Calculated properties

[a mean-field microkinetic model on optB88-vdW//rev-vdW-DF2 (worse than guessing on published processes)] Ru(hfac)2(CO)2/HCOOH thermal ALD of Ru on Ru(0001), doses: 10 Pa for 2 s then 100 Pa for 10 s, with 5 s purges, hfac: hexafluoroacetylacetonate (remark: this model missed its lab check; the model has no sink for the precursor's carbon, so any that stays limits growth; no sign that the precursor is stable): top of the ALD temperature window over a 50 to 400 °C sweep = 400 °C
[a mean-field microkinetic model on optB88-vdW//rev-vdW-DF2 (worse than guessing on published processes)] Co thermal ALD process Co2(CO)8/O2/CH3OH on Co(0001), doses: 10 Pa for 2 s then 100 Pa for 10 s then 100 Pa for 10 s, with 5 s purges (remark: this model missed its lab check; the model has no sink for the precursor's carbon, so any that stays limits growth; no sign that the precursor is stable; saturation is unsure, as dense layers rebuild the surface): top of the ALD temperature window over a 50 to 400 °C sweep = 50 °C